With r2SCAN+rVV10, we obtain for the reaction Ru(dmbd)(CO)3 → C9H9O3Ru* + H* (by C-H scission; Ru(dmbd)(CO)3 = tricarbonyl(2,3-dimethylbutadiene)ruthenium) on bare WC(0001), W-terminated (supercell area of 0.88 nm²) (remark: crowded by its periodic images) a C–H separation at the saddle point for the bond that breaks of 1.64 angstrom, a lower bound on the saddle-point imaginary frequency of 1025 cm-1 and a ΔE_ZPE of the transition state with respect to the isolated reactants of -0.26 eV.

Calculations on the reaction HfCp(NMe2)3 → C11H22HfN3* + H* (by C-H scission, on the surface's metal atoms; HfCp(NMe2)3 = (cyclopentadienyl)tris(dimethylamido)hafnium) on Ru(0001)-(2×2)-O (0.25 ML, hcp sites) (supercell area of 1.01 nm²) with r2SCAN+rVV10 (remark: crowded by its periodic images) yield a C–H separation at the saddle point for the bond that breaks of 1.47 angstrom, a lower bound on the saddle-point imaginary frequency of 752 cm-1 and a ΔE_ZPE of the transition state with respect to the isolated reactants of -0.16 eV.

Calculations on the reaction Ru(acac)3 → C15H20O6Ru* + H* (by C-H scission; Ru(acac)3 = tris(acetylacetonato)ruthenium) on bare W(110) (1.48 nm² cell) with r2SCAN+rVV10 (remark: crowded by its periodic images) yield a C–H separation at the saddle point for the bond that breaks of 1.42 angstrom and a lower bound on the saddle-point imaginary frequency of 1029 cm-1.

With r2SCAN+rVV10, we obtain for the reaction Hf(NEtMe)4 → C12H31HfN4* + H* (by C-H scission; Hf(NEtMe)4 = tetrakis(ethylmethylamido)hafnium) on pristine TiC(100) (supercell area of 1.21 nm²) (remark: crowded by its periodic images) a C–H separation at the saddle point for the bond that breaks of 1.43 angstrom and a lower bound on the saddle-point imaginary frequency of 1321 cm-1.

With r2SCAN+rVV10, we obtain for the reaction Ru(tmm)(CO)3 → C7H5O3Ru* + H* (by C-H scission; Ru(tmm)(CO)3 = tricarbonyl(trimethylenemethane)ruthenium) on bare Ta(110) slab (supercell area of 1.23 nm²) a C–H separation at the saddle point for the bond that breaks of 1.50 angstrom, a lower bound on the saddle-point imaginary frequency of 1142 cm-1 and a ΔE_ZPE of the transition state with respect to the isolated reactants of -0.39 eV.

With r2SCAN+rVV10, we obtain for the reaction HfCp(OMe)3 → C8H13HfO3* + H* (by C-H scission, on the surface's metal atoms; HfCp(OMe)3 = (cyclopentadienyl)trimethoxohafnium) on bare cubic TaN(100), distorted (1.54 nm² cell) (remark: a structure isn't fully relaxed; the ideal slab's distortion is peculiar to this cell) a C–H separation at the saddle point for the bond that breaks of 1.52 angstrom, a lower bound on the saddle-point imaginary frequency of 980 cm-1 and a ΔE_ZPE of the transition state with respect to the isolated reactants of -0.07 eV.

With r2SCAN+rVV10, we obtain for the reaction Mn(iPr-amd)2 → C16H33MnN4* + H* (by C-H scission; Mn(iPr-amd)2 = bis(N,N'-diisopropylacetamidinato)manganese) on bare Cu(111) slab (supercell area of 1.48 nm²) (remark: crowded by its periodic images) a C–H separation at the saddle point for the bond that breaks of 1.68 angstrom and a lower bound on the saddle-point imaginary frequency of 789 cm-1.

Calculations on the reaction SiMe2(nOct)(NMe2) → C12H28NSi* + H* (by C-H scission, on the surface's metal atoms; SiMe2(nOct)(NMe2) = (dimethylamino)dimethyl(octyl)silane) on pristine TiN(100) (supercell area of 1.78 nm²) with r2SCAN+rVV10 (remark: crowded by its periodic images) yield a C–H separation at the saddle point for the bond that breaks of 1.72 angstrom and a lower bound on the saddle-point imaginary frequency of 956 cm-1.